| compound | case | method | remark | result |
|---|---|---|---|---|
| a free-standing (100) film of 6 cation layers cut from θ (C2/m) Al2O3 | indexed on a 11.8 × 2.9 × 5.6 Å cell, 2×1 cell, with 2 × (O replaced by NH) on each face per 33 Å² cell | PBEsol on r2SCAN+rVV10 geometries | not checked against measurements | surface energy γ (mean of both faces, relative to the crystal and free NH3 and H2O at 0 K) 1.70 J/m²; energy relative to the bulk α (corundum, R-3c) phase and free NH3 and H2O at 0 K 383.0 meV per cation; energy of the crystal that it was cut from relative to the bulk α (corundum, R-3c) phase 94.7 meV per cation; ΔE per O → NH substitution vs. the bare slab (NH3 in, H2O out, negative if favorable) 0.987 eV |
| pristine W(110) | C atom (bonded to 3 H and C; C-C 1.50 Å) of intact adsorbed acetone, coverage 0.88 per nm² | PBEsol ΔSCF on r2SCAN+rVV10 geometries | its lab check passed, but had no case like this | C 1s binding energy (referenced to the Fermi level, calibrated to one measured line) 284.59 eV |
| the reaction CH2CH* → CH2* + CH* on Si-terminated C54-TiSi2(111) | - | RPBE//rev-vdW-DF2 | not checked against measurements | reaction energy E_rxn, non-interacting separate adsorbates 0.37 eV |
| Si(110), with one H on each top Si atom | etch step (*Si)(*SiH)SiF2 + HCl(g) → (*Si)SiClF2 + *SiH2 (HCl breaking the Si-Si chain bond; once the site has reacted with 1 HF), 1.25 nm² cell | r2SCAN+rVV10 | - | new Si-Cl bond length in the product 2.12 Å; new Si-H bond length in the product 1.50 Å |